Si dangling bond (three C back-bonds) near the nitrided SiO₂/4H-SiC(0001) and (000-1) interfaces, 0.7 Å into the 4H-SiC from interface 1, the Si face, (0001), of 4H-SiC against nitrided SiO2, total charge 0, reaction: Si-H → bare Si + H on a nearby anion; r2SCAN (remark: one path at one site in one model; the same calculation in HSE06 missed its lab check); forward barrier height: 3.78 eV; reverse activation energy: 0.20 eV; reaction energy, ΔE: 3.58 eV
unsaturated Si bond on an Si atom bonded to one Ge, one O and one Si near the interface of HfO₂/SiO₂ on Si₀.₇₅Ge₀.₂₅(001) with the in-plane lattice constant of Si, 0.6 Å into the Si0.75Ge0.25 from interface 1, the upper (001) face of Si0.75Ge0.25 against SiO2, total charge 0, reaction: Si• + HF → Si-F + H; HSE06 (remark: one path at one site in one model; the released atom ends up bonded, not free; an end point may not be fully relaxed; the reactants have a lower arrangement; not checked against measurements); forward barrier height: 1.00 eV; reaction energy, ΔE: -0.80 eV
SiO₂ on pseudomorphic Si₀.₇₅Ge₀.₂₅(001) with the in-plane lattice constant of Si, Si dangling bond (backed by two Si and one Ge, a centre of the Pb family) near the interface, 0.9 Å into the Si0.75Ge0.25 from interface 1, total charge 0, reaction: Si-H + HF → Si-F + H2; HSE06 (remark: one path at one site in one model; not checked against measurements); forward barrier height: 1.61 eV
a Si dangling bond (backed by two Si and one O) near the interface of HfO2/SiO2 on Si(001), 0.6 Å into the Si from interface 1, the upper (001) face of Si against SiO2, total charge 0, reaction: Si-H → H in one of that atom's back bonds; r2SCAN (remark: one path at one site in one model; the same calculation in HSE06 missed its lab check); forward barrier height: 2.12 eV
Si dangling bond with mixed back-bonding (two O, one Si) near SiO₂-covered Si(001), model 2, 0.9 Å into the amorphous SiO2 from interface 1, total charge +1, reaction: Si-H + H in a bond of the channel → bare Si + H2; r2SCAN (remark: one path at one site in one model; the bonds that change differ from those named; the same calculation in HSE06 missed its lab check); forward barrier height: 1.36 eV
unsaturated As bond with As, Ga and In back-bonds, one each, near the interface of Al₂O₃ on As-terminated In₀.₅Ga₀.₅As(001), 1.4 Å into the In0.5Ga0.5As from interface 2, the lower As-terminated (001) face of In0.5Ga0.5As against Al2O3, total charge 0, reaction: As-H → bare As + H in a nearby bond; HISS (remark: one path at one site in one model; the bonds that change differ from those named; the reactants have a lower arrangement; not checked against measurements); forward barrier height: 0.82 eV; reaction energy, ΔE: -0.84 eV
twofold-coordinated N with a dangling bond (bonded to two Si) near Si₃N₄/Al₀.₂₅Ga₀.₇₅N interfaces on polar Al₀.₂₅Ga₀.₇₅N faces, 4.8 Å into the amorphous Si3N4 from interface 2, the N face, (000-1), of Al0.25Ga0.75N against Si3N4, total charge 0, reaction: N• + H2 → N-H + H; r2SCAN (remark: one path at one site in one model; not checked against measurements); forward barrier height: 0.06 eV; reverse activation energy: 0.40 eV; reaction energy, ΔE: -0.34 eV
an O vacancy near the interface of amorphous SiO2 on amorphous InGaZnO4, 5.9 Å into the amorphous SiO2 from interface 2, total charge 0, reaction: Si-Si + HF → Si-F + H-Si; r2SCAN (remark: one path at one site in one model; may include a change elsewhere in the stack; the reactants have a lower arrangement; not checked against measurements); forward barrier height: 1.54 eV; reaction energy, ΔE: -0.52 eV